MnFe₃ in No. 123
functional: DFT (LDA)
V/N: 10.4 Å^3/atom

ordered Ge₀.₅SiSn₀.₅C in No. 156, +0.8% [112̄0] uniaxial strain
functional: DFT-PBEsol
DOS near EF (about ±0.4 eV): 0.133 states/eV per atom
strain energy per atom: 0.431 meV per atom
σ_uniaxial (tensile > 0): 1.202 GPa

TiVO₃ in No. 161, under biaxial strain of -2% in the (101̄0) plane
functional: DFT-PBE
calculated smallest valence-to-conduction band gap at the same k-point: 0.512 eV

ordered ZrGa₁.₅Al₁.₅ in No. 119, under biaxial strain of +0.8% in the (001) plane
functional: DFT-PBEsol
calculated bandgap energy: 0.00 eV

ordered MoS₀.₂₅Se₀.₂₅Te₁.₅ in No. 6, uniaxially strained by +1.5% along [010], zero transverse strain
functional: rev-vdW-DF2
mean NN distance: 2.608 Å
minimum first-shell coordination distance d_min of S: 2.415 Å
distance from sulfur to the furthest atom in its first coordination sphere: 2.451 Å

Y₃Ga₄N₇ in No. 12
functional: PET-OMat-S (machine-learned potential)
formation enthalpy: -0.73 eV/atom

ZrNbF₆ in No. 225
functional: DFT-PBE
V/N: 18.2 Å^3/atom

ordered Ni₂Ge₀.₇₅Si₀.₂₅ in No. 187
functional: DFT-r2SCAN
DOS near EF (about ±0.4 eV): 0.527 states/eV per atom

Li₂TiWO₆ in No. 146
functional: DFT-PBE
formation enthalpy: -2.47 eV/atom

2H-NbS₂, at 2 GPa
functional: GFN1-xTB (tight binding)
frequency of the lowest Γ-point optical mode (negative values denote imaginary frequencies): -51.46 cm-1

W2Se3Te in P3m1
functional: rev-vdW-DF2
a: 3.359 Å
unit cell dimension c: 13.35 Å
density ρ: 9.323 g/cm3
mean NN distance: 2.581 Å
minimum first-shell coordination distance d_min of W: 2.549 Å
distance from tungsten to the furthest atom in its first coordination sphere: 2.719 Å

InGaSb2 in P3m1
functional: DFT-PBEsol
formation enthalpy: -0.07 eV/atom